Simulation summary

| Crystal | Space group | Theory | Result |
|---|---|---|---|
| orthorhombic intermetallic VNi₅Rh₆ | Immm | r2SCAN meta-GGA | plasma frequency 4.33 eV; rms Fermi velocity 3.05 ×10⁵ m/s; resistivity times mean free path 9.09 ×10⁻¹⁶ Ω m²; lowest plasma frequency 4.30 eV; highest plasma frequency 4.36 eV; resistivity times mean free path along best axis 8.63 ×10⁻¹⁶ Ω m² |
| cubic manganese palladium arsenide MnPd₂As | Fm3̄m | r2SCAN meta-GGA | plasma frequency 5.18 eV; rms Fermi velocity 6.30 ×10⁵ m/s; resistivity times mean free path 12.3 ×10⁻¹⁶ Ω m²; spin polarisation of current 29 % |
| tetragonal intermetallic Ca₂Mg₅Zn₂Al | P4/mbm | r2SCAN meta-GGA | plasma frequency 4.61 eV; rms Fermi velocity 6.10 ×10⁵ m/s; resistivity times mean free path 15.2 ×10⁻¹⁶ Ω m²; lowest plasma frequency 4.27 eV; highest plasma frequency 5.23 eV; resistivity times mean free path along best axis 12.6 ×10⁻¹⁶ Ω m² |
| tetragonal intermetallic ScZrCu | I4mm | r2SCAN meta-GGA | plasma frequency 3.25 eV; rms Fermi velocity 2.71 ×10⁵ m/s; resistivity times mean free path 15.1 ×10⁻¹⁶ Ω m²; lowest plasma frequency 2.25 eV; highest plasma frequency 3.65 eV; resistivity times mean free path along best axis 12.1 ×10⁻¹⁶ Ω m² |